First-principles data

Cu2InGaS4 in I-42m | r2SCAN | modulus of rigidity: 32 GPa | elastic modulus: 86 GPa
O13 Sr2 Ti6 in C2/m | r2SCAN+U | modulus of rigidity: 62 GPa | elastic modulus: 161 GPa